Simulation summary

Task: estimate the PBE result for a neutral As-on-P antisite in Al2AsP (space group P-4m2) (32-atom cell).
Answer: avg. 1NN radial relaxation around the defect (+ outward, − inward) 0.066 Å and maximum change in position of a host atom 0.066 Å

Q: What does PBEsol give for a neutral Mg vacancy (site 1 of 3) in MnMgTe2 (space group P3m1, trigonal) (36-atom host supercell)?
A: The avg. 1NN radial relaxation around the defect (+ outward, − inward) is -0.252 Å and the maximum change in position of a host atom is 0.262 Å.

Q: What does LDA give for a neutral Mo vacancy in MoTiN2 (space group P-3m1, trigonal) (36-atom host supercell)?
A: The avg. 1NN radial relaxation around the defect (+ outward, − inward) is 0.066 Å and the maximum change in position of a host atom is 0.226 Å.

Task: estimate the PBE result for a neutral O vacancy (5-fold site) in TiSrO3 (space group Amm2, orthorhombic) (30-atom host supercell).
Answer: avg. 1NN radial relaxation around the defect (+ outward, − inward) 0.048 Å and maximum change in position of a host atom 0.253 Å

Task: estimate the PBEsol result for a neutral Al vacancy (3-fold site) in La3Al3N2O6 (space group Cm) (28-atom cell).
Answer: avg. 1NN radial relaxation around the defect (+ outward, − inward) 0.106 Å and maximum change in position of a host atom 1.696 Å

Q: What does PBEsol give for a neutral Mg vacancy (site 2 of 3) in Zn5Mg3O8 (space group P3m1, trigonal) (48-atom host supercell)?
A: The avg. 1NN radial relaxation around the defect (+ outward, − inward) is 0.286 Å and the maximum change in position of a host atom is 0.577 Å.

Task: estimate the r2SCAN result for a neutral Al vacancy in NiAs-type AlAs (72-atom host supercell).
Answer: avg. 1NN radial relaxation around the defect (+ outward, − inward) 0.044 Å and maximum change in position of a host atom 0.259 Å

Q: What does PBEsol give for a neutral Zn-on-Mg antisite in ZnMgO2 (space group R-3m, rhombohedral) (biaxially strained by +2.4% in the (0001) plane ({111} in cubic notation), cell of 28 atoms)?
A: The avg. 1NN radial relaxation around the defect (+ outward, − inward) is 0.021 Å and the maximum change in position of a host atom is 0.021 Å.

Task: estimate the PBEsol result for a neutral As-on-P antisite in AlGa2PAs2 (space group I-4m2, tetragonal) (30-atom host supercell).
Answer: avg. 1NN radial relaxation around the defect (+ outward, − inward) 0.069 Å and maximum change in position of a host atom 0.069 Å

Q: What does PBE give for a neutral Ru vacancy (14-fold site) in Ru3Rh2NiAl6 (space group C2/m) (24-atom cell)?
A: The avg. 1NN radial relaxation around the defect (+ outward, − inward) is -0.017 Å and the maximum change in position of a host atom is 0.059 Å.

Task: estimate the r2SCAN result for a neutral C vacancy in NbTaC (space group P3m1, trigonal) (27-atom host supercell).
Answer: avg. 1NN radial relaxation around the defect (+ outward, − inward) 0.046 Å and maximum change in position of a host atom 0.049 Å

Task: estimate the rev-vdW-DF2 result for a neutral Br vacancy in CrOBr (space group Pmmn, orthorhombic) (24-atom host supercell).
Answer: avg. 1NN radial relaxation around the defect (+ outward, − inward) 0.014 Å and maximum change in position of a host atom 0.130 Å